{"formula": "CH3CHNH(a) → CH3CNH(a) + H(a) on the Pt(111) facet", "xc": "rev-vdW-DF2", "C-H bond length in the transition state (breaking bond) [Å]": 1.35, "magnitude of the TS imaginary frequency with the slab atoms held fixed [1/cm]": 766, "Bader charge on the adsorbate in the transition state (net) [e]": 0.03, "ΔZPE‡ (forward) [eV]": -0.19}
{"formula": "surface reaction CH2CCH* + O* ⟶ CHCCH* + OH* on the Ir(100) slab", "xc": "rev-vdW-DF2", "C-H bond length in the transition state (breaking bond) [Å]": 1.53, "dTS(H-O), forming bond [Å]": 1.10, "magnitude of the TS imaginary frequency with the slab atoms held fixed [1/cm]": 659, "Bader charge on the adsorbate in the transition state (net) [e]": -0.95, "ΔZPE‡ (forward) [eV]": -0.15}
{"formula": "the reaction (CH3)3CNH2* → CH3C(CH2)(CH3)NH2* + H* on Mo(110) precovered with 10.7 NH per nm²", "case": "1.12 nm² cell", "xc": "rev-vdW-DF2", "C-H bond length in the transition state (breaking bond) [Å]": 1.57, "magnitude of the TS imaginary frequency with the slab atoms held fixed [1/cm]": 781, "Bader charge on the adsorbate in the transition state (net) [e]": -0.40, "ΔZPE‡ (forward) [eV]": -0.15}